Calculated properties

formula	symmetry	theory	calculated band gap E_g [eV]
Al2GaIn5N8	Pm	GLLB-SC	1.33
LaYO3	P3m1	HSE06@PBE	5.93